{"formula": "gas-phase dissociative electron attachment e⁻ + ZrCl2(NMe2)2 → ZrCl(NMe2)2 + Cl⁻", "xc": "PBE0-D3(BJ)//ωB97X-D3(BJ)", "remark": "not checked against measurements", "thermodynamic threshold (T = 0 K) [eV]": 1.63}
{"formula": "dissociative electron capture by gaseous HNC to give CN + H⁻", "case": "parent molecule: hydrogen isocyanide", "xc": "PBE0-D3(BJ)//ωB97X-D3(BJ)", "remark": "not checked against measurements", "thermodynamic threshold (T = 0 K) [eV]": 4.25}
{"formula": "dissociative electron attachment to gas-phase GeCl₃(NSi₂H₆) yielding GeCl₂(NSi₂H₆)⁻ + Cl", "xc": "PBE0-D3(BJ)//ωB97X-D3(BJ)", "remark": "not checked against measurements", "thermodynamic threshold (T = 0 K) [eV]": 0.36}
{"formula": "the gas-phase ion-pair formation e⁻ + RuF2Cl → RuF2⁺ + Cl⁻ + e⁻", "xc": "CCSD(T)//ωB97X-D3(BJ)", "remark": "not checked against measurements", "thermodynamic threshold (T = 0 K) [eV]": 9.32}
{"formula": "gas-phase electron-impact dissociative ionization e + AlOCl → AlCl⁺ + O + 2e", "xc": "ωB97M-V//ωB97X-D3(BJ)", "remark": "not checked against measurements", "thermodynamic threshold (T = 0 K) [eV]": 13.46}
{"formula": "gas-phase dissociative ionization e⁻ + CF3CF=CHF → CHF=CF + CF3⁺ + 2 e⁻", "case": "parent molecule: (Z)-1,2,3,3,3-pentafluoropropene", "xc": "B2GP-PLYP-D3(BJ)//ωB97X-D3(BJ)", "remark": "this method's mean absolute error is over its lab check's limit", "thermodynamic threshold (T = 0 K) [eV]": 13.69}
{"formula": "gas-phase ion-pair formation e⁻ + tBuSH → StBu⁺ (rearranged) + H⁻ + e⁻", "case": "parent molecule: tert-butanethiol", "xc": "r2SCAN-D4//ωB97X-D3(BJ)", "remark": "not checked against measurements", "thermodynamic threshold (T = 0 K) [eV]": 9.18}
{"formula": "F⁻ + SnF₂I⁺ ion-pair channel of gas-phase SnF₃I under electron impact", "xc": "B2GP-PLYP-D3(BJ)//ωB97X-D3(BJ)", "remark": "not checked against measurements", "thermodynamic threshold (T = 0 K) [eV]": 10.05}